* (1 1 1) fluorite CaF₂ surface, F-terminated, with Ca beneath: r²SCAN outer atoms move out from slab middle (F) 0.00 Å
* (0 1 1) BaSe₃Te surface (Pnma, No. 62), Se-terminated, with Ba beneath: r²SCAN+rVV10 outer atoms move out from slab middle (Se) 0.06 Å
* bismuth aluminum sulfide (BiAlS₂) (C2/c, No. 15), (1 1 1) surface plane, terminated by 2 S, with Bi beneath: r²SCAN outer atoms move out from slab middle (S) 0.04 Å
* (1 1 1) spinel Ga₂O₄Zn surface (Fd-3m, No. 227), terminated by a half-occupied layer of Ga, with Zn beneath: r²SCAN outer atoms move out from slab middle (Ga) -0.25 Å
* titanium indium nitride (Ti₄InN) (Cmcm, No. 63), (0 1 0) surface plane, terminated by a half-occupied layer of Ti, with TiInN beneath: r²SCAN outer atoms move out from slab middle (Ti) -0.18 Å
* barium zinc fluoride (Ba₂ZnF₆) (Cmce, No. 64), (0 0 1) surface plane, terminated by a half-occupied layer of F, with F beneath: r²SCAN outer atoms move out from slab middle (F) -0.01 Å
* ytterbium zinc arsenide (YbZn₂As₂) (P-3m1, No. 164), (10-10) surface plane, terminated by a half-occupied layer of Yb, with ZnAs beneath: r²SCAN outer atoms move out from slab middle (Yb) -0.26 Å
* (1 1 0) K₃SbSe₃ surface (P2₁3, No. 198), K-terminated, with Se and 2 Se beneath: r²SCAN+rVV10 outer atoms move out from slab middle (K) 1.12 Å